Computed values

gallium(III) arsenide, Si_Ga-V_As, q = 0 by DFT-r2SCAN (remark: such values missed their lab check; one k-point can split like atoms by about 0.3 eV) → initial-state As 3d core-level binding-energy shift relative to the perfect crystal, averaged over 3 atoms 3.1 Å from the defect center 0.06 eV, initial-state As 3d core-level binding-energy shift relative to the perfect crystal, averaged over 2 atoms 3.9 Å from the defect center 0.04 eV, arsenic 3d initial-state chemical shift in binding energy, referenced to the perfect lattice and averaged over the 2 atoms in the lower-valued of 2 distinct sets lying 4.1 Å from the centre of the defect -0.09 eV, initial-state As 3d core-level binding energy shift relative to the pristine crystal, averaged over 2 atoms at 4.1 Å from the defect center (higher value of 2 inequivalent site types at that distance) 0.20 eV, As 3d E_B(defective) − E_B(pristine) in the initial-state picture for an atom 5.0 Å from the defect centre 0.19 eV